We ran r²SCAN on NaLiCO3 (P1) and found that its distance to the convex hull is 0.0 meV per atom, its cohesive energy (E_coh) is 5.09 eV/atom and its mass density is 2.33 g/cc.